the gas-phase reaction MoH2Cp2 + Si(NH2)3 → MoHCp2 + SiH(NH2)3, second reactant: a molecular model of a K centre, which is a threefold Si with an unpaired electron; surface modeled: silicon nitride by transition-state theory with Eckart tunneling on PBE0-D3(BJ)//ωB97X-D3(BJ) (remark: not checked against measurements; overstated, as the saddle lies below the reactants) -> log10 of the rate constant in cm³ molecule⁻¹ s⁻¹ (100 °C, high-pressure limit) -9.8, log10 of the rate constant in cm³ molecule⁻¹ s⁻¹ (200 °C, high-pressure limit) -10.8, log10 of the rate constant in cm³ molecule⁻¹ s⁻¹ (300 °C, high-pressure limit) -11.5, log10 of the rate constant in cm³ molecule⁻¹ s⁻¹ (400 °C, high-pressure limit) -12.1
protonolysis reaction SiBr₄(g) + N₂H₄(g) → SiBr₃NHNH₂(g) + HBr(g) by transition-state theory with Eckart tunneling on CCSD(T)//ωB97X-D3(BJ) (remark: the same calculation in ωB97M-V missed its lab check on rates; its basis overbinds saddles with such heavy atoms, so the barrier is probably too low) -> log10 of the rate constant in cm³ molecule⁻¹ s⁻¹ (100 °C, high-pressure limit) -20.1, log10 of the rate constant in cm³ molecule⁻¹ s⁻¹ (200 °C, high-pressure limit) -18.9, log10 of the rate constant in cm³ molecule⁻¹ s⁻¹ (300 °C, high-pressure limit) -18.1, log10 of the rate constant in cm³ molecule⁻¹ s⁻¹ (400 °C, high-pressure limit) -17.5
homogeneous gas-phase silylation step SiBr₄ + Si₂H₆ → SiH₃SiBr₃ + SiH₃Br by transition-state theory with Eckart tunneling on ωB97M-V//ωB97X-D3(BJ) (remark: not checked against measurements) -> log10 of the rate constant in cm³ molecule⁻¹ s⁻¹ (100 °C, high-pressure limit) -50.2, log10 of the rate constant in cm³ molecule⁻¹ s⁻¹ (200 °C, high-pressure limit) -42.6, log10 of the rate constant in cm³ molecule⁻¹ s⁻¹ (300 °C, high-pressure limit) -37.5, log10 of the rate constant in cm³ molecule⁻¹ s⁻¹ (400 °C, high-pressure limit) -34.0
the gas-phase reaction WCl5 + cyclo[NHSiH2NHSiH2] → W(NHSiH2NHSiH2Cl)Cl4, second reactant: a molecular model of a silazane ring of two Si; surface modeled: silicon nitride by transition-state theory with Eckart tunneling on ωB97M-V//ωB97X-D3(BJ) (remark: not checked against measurements; a structure keeps a stray imaginary mode; overstated, as the saddle lies below the reactants; strong spin-orbit coupling is left out) -> log10 of the rate constant in cm³ molecule⁻¹ s⁻¹ (100 °C, high-pressure limit) -9.6, log10 of the rate constant in cm³ molecule⁻¹ s⁻¹ (200 °C, high-pressure limit) -9.6, log10 of the rate constant in cm³ molecule⁻¹ s⁻¹ (300 °C, high-pressure limit) -10.2, log10 of the rate constant in cm³ molecule⁻¹ s⁻¹ (400 °C, high-pressure limit) -10.8
gas-phase reaction H2O + cyclo[NHSiH2NHSiH2] → NH2SiH2NHSiH2OH, second reactant: a molecular model of a silazane ring of two Si; surface modeled: silicon nitride by transition-state theory with Eckart tunneling on ωB97M-V//ωB97X-D3(BJ) (remark: not checked against measurements; a structure keeps a stray imaginary mode) -> log10 of the rate constant in cm³ molecule⁻¹ s⁻¹ (100 °C, high-pressure limit) -21.4, log10 of the rate constant in cm³ molecule⁻¹ s⁻¹ (200 °C, high-pressure limit) -19.8, log10 of the rate constant in cm³ molecule⁻¹ s⁻¹ (300 °C, high-pressure limit) -18.6, log10 of the rate constant in cm³ molecule⁻¹ s⁻¹ (400 °C, high-pressure limit) -17.8
protonolysis reaction MoO₂Cl₂(g) + H₂O₂(g) → MoO₂(OOH)Cl(g) + HCl(g) by transition-state theory with Eckart tunneling on PW6B95-D3(BJ)//ωB97X-D3(BJ) (remark: the same calculation in ωB97M-V missed its lab check on rates) -> log10 of the rate constant in cm³ molecule⁻¹ s⁻¹ (100 °C, high-pressure limit) -21.6, log10 of the rate constant in cm³ molecule⁻¹ s⁻¹ (200 °C, high-pressure limit) -20.2, log10 of the rate constant in cm³ molecule⁻¹ s⁻¹ (300 °C, high-pressure limit) -19.1, log10 of the rate constant in cm³ molecule⁻¹ s⁻¹ (400 °C, high-pressure limit) -18.4
the gas-phase addition WOF4 + BH3 → WH(BH2O)F4 by transition-state theory with Eckart tunneling on r2SCAN-D4//ωB97X-D3(BJ) (remark: not checked against measurements; overstated, as the saddle lies below the reactants; may be far slower at low pressure) -> log10 of the rate constant in cm³ molecule⁻¹ s⁻¹ (100 °C, high-pressure limit) -12.0, log10 of the rate constant in cm³ molecule⁻¹ s⁻¹ (200 °C, high-pressure limit) -12.2, log10 of the rate constant in cm³ molecule⁻¹ s⁻¹ (300 °C, high-pressure limit) -12.3, log10 of the rate constant in cm³ molecule⁻¹ s⁻¹ (400 °C, high-pressure limit) -12.4
gas-phase abstraction Ru(C2H5)Cp(CO)2 + CH3 → Ru(C2H4)Cp(CO)2 + CH4 by transition-state theory with Eckart tunneling on ωB97M-V//ωB97X-D3(BJ) (remark: not checked against measurements) -> log10 of the rate constant in cm³ molecule⁻¹ s⁻¹ (100 °C, high-pressure limit) -18.5, log10 of the rate constant in cm³ molecule⁻¹ s⁻¹ (200 °C, high-pressure limit) -17.6, log10 of the rate constant in cm³ molecule⁻¹ s⁻¹ (300 °C, high-pressure limit) -16.8, log10 of the rate constant in cm³ molecule⁻¹ s⁻¹ (400 °C, high-pressure limit) -16.3
addition channel of the gas-phase MoOCl₃ + SiH₄ reaction leading to Mo(SiH₃)(OH)Cl₃ by transition-state theory with Eckart tunneling on PBE0-D3(BJ)//ωB97X-D3(BJ) (remark: not checked against measurements; may be far slower at low pressure) -> log10 of the rate constant in cm³ molecule⁻¹ s⁻¹ (100 °C, high-pressure limit) -32.2, log10 of the rate constant in cm³ molecule⁻¹ s⁻¹ (200 °C, high-pressure limit) -28.5, log10 of the rate constant in cm³ molecule⁻¹ s⁻¹ (300 °C, high-pressure limit) -25.9, log10 of the rate constant in cm³ molecule⁻¹ s⁻¹ (400 °C, high-pressure limit) -24.1
gas-phase reaction HfCpCl3 + HOSiH2OSiH2OH → Hf(OSiH2OSiH2OH)Cl3 + CpH, path: direct proton transfer from the second OH; second reactant: a molecular model of a pair of neighbouring silanols; surface modeled: silica by transition-state theory with Eckart tunneling on r2SCAN-D4//ωB97X-D3(BJ) (remark: not checked against measurements) -> log10 of the rate constant in cm³ molecule⁻¹ s⁻¹ (100 °C, high-pressure limit) -19.1, log10 of the rate constant in cm³ molecule⁻¹ s⁻¹ (200 °C, high-pressure limit) -18.9, log10 of the rate constant in cm³ molecule⁻¹ s⁻¹ (300 °C, high-pressure limit) -18.7, log10 of the rate constant in cm³ molecule⁻¹ s⁻¹ (400 °C, high-pressure limit) -18.5
gas-phase reaction Hf(CH3O)(MeCp)2(CH3) + SiH3NHSiH3 → Hf(N(SiH3)2)(CH3O)(MeCp)2 + CH4, second reactant: a molecular model of an imide bridge; surface modeled: silicon nitride by transition-state theory with Eckart tunneling on ωB97M-V//ωB97X-D3(BJ) (remark: not checked against measurements) -> log10 of the rate constant in cm³ molecule⁻¹ s⁻¹ (100 °C, high-pressure limit) -30.1, log10 of the rate constant in cm³ molecule⁻¹ s⁻¹ (200 °C, high-pressure limit) -27.6, log10 of the rate constant in cm³ molecule⁻¹ s⁻¹ (300 °C, high-pressure limit) -25.9, log10 of the rate constant in cm³ molecule⁻¹ s⁻¹ (400 °C, high-pressure limit) -24.6
gas-phase reaction WF6 + SiH(OSiH3)3 → WHF5 + SiF(OSiH3)3, second reactant: a molecular model of a hydride; surface modeled: silica by transition-state theory with Eckart tunneling on PW6B95-D3(BJ)//ωB97X-D3(BJ) (remark: not checked against measurements) -> log10 of the rate constant in cm³ molecule⁻¹ s⁻¹ (100 °C, high-pressure limit) -27.5, log10 of the rate constant in cm³ molecule⁻¹ s⁻¹ (200 °C, high-pressure limit) -24.9, log10 of the rate constant in cm³ molecule⁻¹ s⁻¹ (300 °C, high-pressure limit) -23.2, log10 of the rate constant in cm³ molecule⁻¹ s⁻¹ (400 °C, high-pressure limit) -21.9